{"formula": "Ni-Rh-Ga compound NiRh₃Ga", "sg": "Cmcm, orthorhombic", "xc": "DFT-r2SCAN", "volume [Å^3/atom]": 13.1}
{"formula": "Zr-Nb-Ni compound ZrNbNi₆", "sg": "P-6m2, hexagonal", "xc": "DFT-r2SCAN", "volume [Å^3/atom]": 12.4}
{"formula": "PuWB₄ (plutonium tungsten boride)", "sg": "Pbam, orthorhombic", "xc": "DFT-r2SCAN", "volume [Å^3/atom]": 10.7}
{"formula": "SrLu2S4", "sg": "Pnma", "xc": "DFT-r2SCAN", "volume [Å^3/atom]": 23.4}
{"formula": "CoTiTe₂ (cobalt titanium telluride)", "sg": "Cmce, orthorhombic", "xc": "r²SCAN+rVV10", "volume [Å^3/atom]": 22.7}
{"formula": "Zr-Cr compound Zr₄Cr", "sg": "I4/m, tetragonal", "xc": "DFT-r2SCAN", "volume [Å^3/atom]": 21.7}
{"formula": "SrAs₂ (strontium arsenide)", "sg": "Pnma, orthorhombic", "xc": "r²SCAN+rVV10", "volume [Å^3/atom]": 25.6}
{"formula": "Ti-V-W compound Ti₂V₅W₅", "sg": "P3m1, trigonal", "xc": "DFT-r2SCAN", "volume [Å^3/atom]": 15.0}